aminated m-HfO₂(001) with 3.8 bridging NH₂/nm² and 3.8 bridging OH/nm², surface Hf atom (bonded to 5 O and N, and to F of the adsorbate; 1.1 Å below the adsorbate-free surface's top heavy atom; Hf-O 2.08 to 2.32 Å, Hf-N 2.23 Å, Hf-adsorbate F 1.97 Å) beside reacted ClF3 (split into ClF (with no bond to the surface) and 2 × F (on Hf)), adsorbate coverage of 0.95 per nm² by r2SCAN ΔSCF on r2SCAN+rVV10 geometries (remark: its lab check passed, but had no case like this; the surface is metastable, as it has a lower form; other products may be lower; less sure for a transition metal in a compound) -> Hf 4f7/2 core-level shift with respect to the substrate line 0.30 eV, Hf 4f7/2 XPS shift due to initial-state effects, measured from the substrate's own peak 0.03 eV, final-state relaxation term in BE(Hf 4f7/2) − BE(substrate Hf 4f7/2) 0.27 eV